BPd2RhSr in #123 / r2SCAN / unscreened free-electron (Drude) plasma energy: 3.09 eV / minimum principal-axis bare plasma energy ħω_p,min: 2.87 eV / ħω of the lowest plasmon: 13.18 eV / interband transition threshold: 0.53 eV / quasi-static Q<sub>LSPR</sub> (−ε<sub>1</sub>/ε<sub>2</sub>) at 633 nm: 0.08 / solar absorptance of an opaque sample: 45 %
Nb2RuGa3 in P63/mmc / r2SCAN / unscreened free-electron (Drude) plasma energy: 3.30 eV / minimum principal-axis bare plasma energy ħω_p,min: 3.19 eV / ħω of the lowest plasmon: 18.82 eV / solar absorptance of an opaque sample: 44 % / visible light transmittance of a 10 nm film: 21 % / width of the hyperbolic region: 0.00 eV
K4Au7Ge2 in R-3m / r2SCAN / unscreened free-electron (Drude) plasma energy: 2.60 eV / minimum principal-axis bare plasma energy ħω_p,min: 2.23 eV / ħω of the lowest plasmon: 8.48 eV / solar absorptance of an opaque sample: 55 % / visible light transmittance of a 10 nm film: 32 % / width of the hyperbolic region: 0.00 eV
Sr<sub>2</sub>IrIn<sub>2</sub> in C2/m, #12 / r2SCAN / unscreened free-electron (Drude) plasma energy: 3.08 eV / minimum principal-axis bare plasma energy ħω_p,min: 1.92 eV / ħω of the lowest plasmon: 11.03 eV / quasi-static Q<sub>LSPR</sub> (−ε<sub>1</sub>/ε<sub>2</sub>) at 633 nm: 0.04 / solar absorptance of an opaque sample: 44 % / visible light transmittance of a 10 nm film: 32 %
CaFe<sub>4</sub>As<sub>3</sub> in Pnma, #62 / r2SCAN / unscreened free-electron (Drude) plasma energy: 1.69 eV / minimum principal-axis bare plasma energy ħω_p,min: 1.15 eV / ħω of the lowest plasmon: 17.39 eV / solar absorptance of an opaque sample: 50 % / visible light transmittance of a 10 nm film: 34 % / width of the hyperbolic region: 0.00 eV
Cu<sub>4</sub>Au<sub>2</sub>Al in Cmmm, #65 / r2SCAN / unscreened free-electron (Drude) plasma energy: 6.53 eV / minimum principal-axis bare plasma energy ħω_p,min: 5.75 eV / ħω of the lowest plasmon: 12.04 eV / quasi-static Q<sub>LSPR</sub> (−ε<sub>1</sub>/ε<sub>2</sub>) at 633 nm: 1.3 / solar absorptance of an opaque sample: 25 % / visible light transmittance of a 10 nm film: 31 %
CaZrZn17 in R3m / r2SCAN / unscreened free-electron (Drude) plasma energy: 3.81 eV / ħω of the lowest plasmon: 12.48 eV / quasi-static Q<sub>LSPR</sub> (−ε<sub>1</sub>/ε<sub>2</sub>) at 633 nm: 0.04 / solar absorptance of an opaque sample: 35 % / visible light transmittance of a 10 nm film: 14 % / width of the hyperbolic region: 0.00 eV
YNi<sub>2</sub>Zn<sub>10</sub> in Fmmm, #69 / r2SCAN / unscreened free-electron (Drude) plasma energy: 4.54 eV / minimum principal-axis bare plasma energy ħω_p,min: 4.43 eV / ħω of the lowest plasmon: 12.80 eV / quasi-static Q<sub>LSPR</sub> (−ε<sub>1</sub>/ε<sub>2</sub>) at 633 nm: 0.33 / solar absorptance of an opaque sample: 32 % / visible light transmittance of a 10 nm film: 22 %
CaAgZn<sub>2</sub>Ga<sub>2</sub> in P-3m1, #164 / r2SCAN / unscreened free-electron (Drude) plasma energy: 6.09 eV / minimum principal-axis bare plasma energy ħω_p,min: 4.74 eV / ħω of the lowest plasmon: 12.58 eV / quasi-static Q<sub>LSPR</sub> (−ε<sub>1</sub>/ε<sub>2</sub>) at 633 nm: 0.40 / solar absorptance of an opaque sample: 34 % / visible light transmittance of a 10 nm film: 23 %
LaAuSb<sub>2</sub> in I4/mmm, #139 / r2SCAN+rVV10 / unscreened free-electron (Drude) plasma energy: 4.45 eV / minimum principal-axis bare plasma energy ħω_p,min: 1.42 eV / ħω of the lowest plasmon: 13.32 eV / solar absorptance of an opaque sample: 45 % / visible light transmittance of a 10 nm film: 17 % / width of the hyperbolic region: 0.52 eV
La<sub>2</sub>ScGa in P2<sub>1</sub>/m, #11 / r2SCAN / unscreened free-electron (Drude) plasma energy: 1.95 eV / minimum principal-axis bare plasma energy ħω_p,min: 1.50 eV / ħω of the lowest plasmon: 12.42 eV / quasi-static Q<sub>LSPR</sub> (−ε<sub>1</sub>/ε<sub>2</sub>) at 633 nm: 0.14 / solar absorptance of an opaque sample: 39 % / visible light transmittance of a 10 nm film: 20 %
Ag2Au3In in Pmmn / r2SCAN / unscreened free-electron (Drude) plasma energy: 7.13 eV / minimum principal-axis bare plasma energy ħω_p,min: 6.03 eV / quasi-static Q<sub>LSPR</sub> (−ε<sub>1</sub>/ε<sub>2</sub>) at 633 nm: 2.7 / solar absorptance of an opaque sample: 18 % / visible light transmittance of a 10 nm film: 43 % / width of the hyperbolic region: 0.00 eV